Calculated properties

* Sc-Ti-Ni-Sn compound ScTiNi₂Sn₂ (R3m, No. 160), (10-11) surface plane, Sc termination above Sn: r²SCAN E_vac − EF 3.21 eV
* DyBCO (DyBCO), (100) surface plane, Ba₂DyO₂ termination above Cu₃O₅ and, on the other side, Cu₃O₅ termination above Ba₂DyO₂: r²SCAN mean surface energy γ 1.43 J/m^2, tensile surface stress averaged over both faces and all in-plane directions 1.7 N/m